Computed values

compound & symmetry & case & method & remark & result \\
\hline
pseudomorphic Si$_{0.75}$Ge$_{0.25}$(001)-2×1 on the Si lattice (−1.0% strain), with co-adsorbed H on sites surrounding the reaction site & - & reaction Ge2H6(g) → GeH3* + GeH3* (dissociative adsorption) at the two atoms of one dimer (bare Ge and bare Ge), 2.36 nm² cell & HSE06-D3(BJ)//r²SCAN+rVV10 with a ωB97M-V cluster correction & r2SCAN+rVV10 missed its lab check on barriers; one random arrangement of the alloy & activation energy from the adsorbed state 1.13 eV; apparent activation energy (TS relative to the separated reactants) 0.50 eV; max(E$_j$ − E$_i$) over all states i and later states j of the reaction path 1.13 eV \\
Si$_{0.5}$Ge$_{0.5}$(100)-(2×1):H (one H bonded to each dimer atom) & - & band of the symmetric Mo-O stretch of O bonded to Mo (one mode per cell) at the reacting site after the step Si-H* + MoO2Cl2 → Si-MoO2Cl* + HCl, 1.2 nm² cell & r²SCAN+rVV10 & one random arrangement of the alloy; the product may have lower forms & harmonic vibrational frequency 1009 cm⁻¹; harmonic vibrational frequency upon H-to-D isotopic substitution 1009 cm⁻¹ \\
monoclinic HfO$_2$ & #14 & $\mathrm{Au_{Hf}}$, charge +1, atom: O with 1 Au at 1.98 Å and 2 Hf at 2.10 to 2.13 Å, 2.0 Å from the defect & r²SCAN ΔSCF & such values missed their lab check; less sure, as charge may have moved towards the hole & O 1s core-level shift relative to the same site in the perfect crystal 0.97 eV; O 1s BE shift referenced to the mean over O sites in the pristine host 0.73 eV; ΔE$_B$(O 1s) due to final-state effects (vs. the same site in the pristine host) -0.71 eV \\
β-Ga$_2$O$_3$ (C2/m) with substitutional Mo_Ga at a concentration of 3.2×10²¹ cm⁻³ (8.33% of Ga sites) & - & periodic array of neutral dopants, site beside 6 O, at the undoped r2SCAN lattice, no spin-orbit coupling & LAK on r²SCAN geometries & not checked against measurements; one dopant per cell can't show mixed charge states & no. of free carriers per dopant (host conduction or valence band) 0.00 \\
gas-phase dissociation allyl → C2H3 + CH2 & - & parent molecule: allyl radical & CCSD(T)//ωB97X-D3(BJ) & not checked against measurements & BDE(0 K) 5.25 eV \\
rutile SnO2 & P42/mnm & Si on Sn's site & r²SCAN with HSE06 band edges + a polaron self-interaction correction & the host's gap may be too narrow & (+1/0) level relative to the valence band maximum 0.73 eV; (+1/0) level's depth below the conduction band minimum 2.13 eV \\
SiO2 on Si(001) (model 2) & - & O atom (bonded to 2 Si at 1.61 to 1.64 Å with an angle of 148°; 2.6 Å from the defect's centre; 0.4 Å into the amorphous SiO2 from the interface) at interstitial H (charge +1; 0.2 Å into the Si from the interface) in a stack & HSE & one small model of the interface; includes a wider rearrangement of the stack; atoms move off their sites & IAO-derived net atomic charge q(O) in the ground state -0.88 e \\
reactant complex of the gas-phase abstraction Ru(PhEt)(chd) + CH3 → Ru(cyclo[CH2CHCHCHCHCH])(PhEt) + CH4 & - & doublet; PhEt: ethylbenzene, chd: 1,3-cyclohexadiene & ωB97M-V//ωB97X-D3(BJ) & not checked against measurements & enthalpy relative to the separated reactants at 298 K -5.0 kJ mol⁻¹ \\
MoO(OH)Br$_2$* → MoO$_2$Br$_2$* + H* on Mo(111) & - & - & rev-vdW-DF2 & this method missed its lab check; only an estimate, as no saddle converged & forward activation barrier from the adsorbed reactant 0.54 eV \\
amorphous Ta2O5 with 4.7 OH per nm², carrying the product of Mo(CO)6 → Mo(CO)5* + CO & - & reaction Mo(CO)5* + H2 → Mo(CO)5(H2) (which leaves the surface), 1.27 nm² cell & optB88-vdW//r²SCAN+rVV10 & not checked against measurements; one patch of a glass that a learned potential made; the slab has a lower form & activation barrier from the adsorbed state 0.75 eV; apparent barrier (transition state vs. separated reactants) 0.59 eV; reaction energy from the separated reactants to the adsorbed products 0.25 eV; overall energy change of reaction from isolated reactants to isolated products 1.07 eV; by-product desorption energy 0.82 eV \\
bare W(110) & - & MoO2Cl2 adsorbed on a full inhibitor layer of butanal (bound by butanal → C4H7O* + ½ H2; 4.0 per nm²), 1.48 nm² cell, gas at 10 Pa & transition-state theory on optB88-vdW//r²SCAN+rVV10 & not checked against measurements; with estimated vibrations & log10 of the equilibrium fractional coverage by the intact molecule at 400 °C, ignoring reactions -4.7 \\
(10-10) 180° domain wall in wurtzite AgI & - & the zigzag inversion boundary IDB* & RPA@r²SCAN on r²SCAN+rVV10 geometries & not checked against measurements; sensitive to the k-mesh; a lower form on the path isn't counted; in a short cell, with convergence untested & domain wall energy density 31 mJ/m² \\